DFT results

| formula | space group | case | theory | remark | paramagnet's gap in DMFT's optics [eV] |
|---|---|---|---|---|---|
| tetragonal Bi2NiO6 | P42/mnm, tetragonal | double counting: following, kelvin: 600, wavelength: 365 | r2SCAN+DMFT at 600 K with a U on the anions | as a metal, which may be false | 0.0 |